{"compound": "TaZr2TiN4", "space_group": "Pmm2, no. 25", "method": "PET-OMat-S (machine-learned potential)", "formation energy per atom [eV/atom]": -1.6}
{"compound": "Sr6SeSTe4", "space_group": "C2/m, no. 12", "method": "optB88-vdW", "remark": "doubtful: it includes the strain energy of another functional's geometry", "formation energy per atom [eV/atom]": -2.0}
{"compound": "ordered Ga0.625Al0.375Te0.125Se0.875", "space_group": "P3m1, no. 156", "method": "rVV10", "formation energy per atom [eV/atom]": -0.6}
{"compound": "YCo2P2", "space_group": "I4/mmm, no. 139", "method": "r²SCAN+rVV10", "formation energy per atom [eV/atom]": -1.1}
{"compound": "BeZnS2", "space_group": "P-4m2", "method": "LDA", "remark": "doubtful: it includes the strain energy of another functional's geometry", "formation energy per atom [eV/atom]": -1.0}
{"compound": "Mg6ZrSn", "space_group": "Amm2, no. 38", "method": "PBEsol", "formation energy per atom [eV/atom]": -0.1}
{"compound": "BaAuZnGa2", "space_group": "I-4m2, no. 119", "method": "rMS-RPBEl", "formation energy per atom [eV/atom]": -0.5}
{"compound": "NiAu3", "space_group": "P4/mmm, no. 123", "method": "vdW-DF-C09", "formation energy per atom [eV/atom]": 0.1}
{"compound": "Fe3PbSb2", "space_group": "P-6m2, no. 187", "method": "LDA", "remark": "doubtful: it includes the strain energy of another functional's geometry", "formation energy per atom [eV/atom]": 0.3}
{"compound": "Ti2RhN", "space_group": "R-3m", "method": "rev-vdW-DF2", "remark": "doubtful: it includes the strain energy of another functional's geometry", "formation energy per atom [eV/atom]": -1.3}
{"compound": "Ba6ZrSe5S3", "space_group": "Fmm2, no. 42", "method": "PBEsol", "formation energy per atom [eV/atom]": -2.0}
{"compound": "ordered Hf0.5Zr0.5Mo2", "space_group": "F-43m, no. 216", "method": "HSE06", "formation energy per atom [eV/atom]": -0.1}
{"compound": "AlN", "space_group": "R3m", "method": "r²SCAN+D3(BJ)", "formation energy per atom [eV/atom]": -1.7, "expt.": "AlN (P63mc): formation enthalpy = -76.5 kcal/mol (298 K)"}
{"compound": "Mn7Al2", "space_group": "P-3m1", "method": "r2SCAN", "remark": "doubtful", "formation energy per atom [eV/atom]": -0.1}
{"compound": "CdSc2O4", "space_group": "P-42m, no. 111", "method": "HSE06", "formation energy per atom [eV/atom]": -2.7}
{"compound": "LaIrGeN", "space_group": "P4/nmm", "method": "HSE06", "formation energy per atom [eV/atom]": -1.0}